## cubic Y2O3 (Ia-3), O–Al defect pair (O(i)–Al(Y)), charge 0, C1 symmetry, local vibrational mode: the highest of 2, mainly a stretch of O-O
HSE06 at r2SCAN's lattice results
remark: its lab check passed, but had no case like this
harmonic wavenumber: 974 cm-1

## hydroxylated hexagonal La2O3(0001) surface at a coverage of 10.0 OH nm⁻², Si atom (in Cl5Si2; bonded to 2 Cl and Si, and to O of the surface) of the adsorbed product of the step O-H* + Si2Cl6 → O-Si(SiCl3)Cl2* + HCl (SiCl3 = trichlorosilyl), adsorbate coverage of 0.83 per nm²
HSE06 ΔSCF on r2SCAN+rVV10 geometries results
remark: not checked against measurements; one of several forms of this termination; the surface is metastable, as it has a lower form; the product may have lower forms; a little less sure, as it converged slowly
core-level Si 2p3/2 binding-energy shift (relative to Si bonded to 3 Cl and Si in gaseous Si2Cl6): -3.73 eV

## Ca-doped polar orthorhombic HfO2 (Pca2₁) with Ca on 6.25% of cation sites and charge-compensating vacancies on 3.12% of O sites, biaxially strained (0%) (111) film, single Hf30Ca2O62 SQS, coherent polarization reversal by exchange of the polar and nonpolar spacer layers
r2SCAN results
remark: not checked against measurements
switching barrier: 67.7 meV per formula unit
energy of the reversed state relative to the start, with the dopants left in place: 43.2 meV per formula unit
spontaneous polarization (half the charge switched along c): 45.0 μC/cm²

## V_O near the interfaces of a HfO2/SiO2 bilayer on Si(110), 0.5 Å into the amorphous SiO2 from interface 1, the upper (110) face of Si against SiO2, total charge 0, reaction: Si-Si + HF → Si-F + H-Si
HSE06 results
remark: one path at one site in one model; not checked against measurements
forward barrier: 0.28 eV
reverse barrier: 2.53 eV
reaction energy (final less initial state): -2.25 eV

## As vacancy near the pseudomorphic In0.5Al0.5As/In0.5Ga0.5As(001) interface, depth in In0.5Ga0.5As = 9.5 Å relative to interface 2, first-shell neighbours 2×Ga, 2×In
HSE06 results
remark: one site in one model; the defect moves or rebonds away from this site; not converged with the cell's size; this method missed its lab check
effective correlation energy U (charge -2): -0.18 eV

## MoP (P-6m2), dissolved Ag, rich limits set by the pure elements or spontaneous vacancies, ignoring other compounds
r2SCAN results
remark: this method missed its lab check; this route is in doubt
equilibrium activation energy of diffusion by Mo vacancies, from its most stable site (Mo-rich): 6.50 eV
equilibrium activation energy of diffusion by Mo vacancies, from its most stable site (P-rich): 4.51 eV

## AlN(10-10), with one NH2 on each top Al and one H on each top N, surface N atom (bonded to 2 H and Al, and to Sn of the adsorbate; donating an H bond to N; level with the adsorbate-free surface's top heavy atom) beside the adsorbed product of the step N-H* + Sn(NMe2)4 → N-Sn(NMe2)3* + HNMe2, coverage 1.08 per nm²
HSE06 ΔSCF on r2SCAN+rVV10 geometries results
remark: its lab check passed, but had no case like this; the product may have lower forms
core-level N 1s binding energy (from the vacuum level of the adsorbate-free surface, calibrated to one measured line): 402.13 eV
core-level N 1s binding-energy shift (relative to the substrate's own line): 1.19 eV

## RuSi (Pm-3m), vacancy-mediated W diffusion, on the Si sublattice, in a pair with one Si vacancy
RPBE on r2SCAN geometries results
remark: the same calculation in r2SCAN missed its lab check; may not be converged with the cell's size; an upper bound
activation energy of diffusion at a fixed vacancy concentration: 2.98 eV

## reaction Ru(CH2CHCHCH2)(PhEt)* → Ru(CH2CHCHCH2)* + PhEt* on Ru(10-15) precovered with 1.2 PhEt per nm², 1.69 nm² cell, PhEt: ethylbenzene
RPBE//rev-vdW-DF2 results
remark: the barrier may be too high, as the path starts above the reactants' lowest state; the saddle has no imaginary mode on a rigid slab; the clean surface's value is doubtful
energy of the transition state less that on the clean surface, both relative to the gas: 0.89 eV

## CH3C(CH)OH adsorbed on the Al/Ru-terminated RuAl(110) surface
r2SCAN+rVV10//rev-vdW-DF2 results
remark: the same calculation in rev-vdW-DF2 missed its lab check; the slab's lower magnetic state isn't used
formation energy (against CH4(g), H2O(g) and H2(g)): 2.40 eV

## monoclinic ZrO2 (P21/c), vacancy–La defect pair (VO–LaZr), charge -2, spin 1/2, on the O site with 3 Zr at a mean 2.09 Å, about C1 symmetry, nucleus: Zr with 7 O at 2.11 to 2.26 Å, 3.27 Å from the atom with the most spin
DD-PBE0 on HSE06 geometries results
remark: hardly checked against measurements for such a metal; the orbital term is left out, and may be large; the isotropic part lacks core polarization
axial ⁹¹Zr hyperfine coupling b (A∥ = a + 2b): -6.11 MHz

## amorphous mixed oxide of indium, gallium and zinc in the atomic proportions 2:3:1, O atom (of a hydroxyl; neighbours Zn at 2.02 Å (which has 4 O), In at 2.19 Å (6 O), In at 2.25 Å (6 O); H at 1.017 Å; 1.02 Å from the defect) at interstitial H (charge +1; as a hydroxyl; nearest metals Ga at 2.5 Å, In at 2.6 Å, Zn at 2.7 Å, In at 2.8 Å and Ga at 2.8 Å)
r2SCAN with half a core hole results
remark: such values missed their lab check; a learned potential made the glass
shift of the onset of the O K-edge absorption (relative to the same atom without the defect): 1.64 eV
shift of the centroid of the O K-edge absorption (relative to the same atom without the defect): 1.81 eV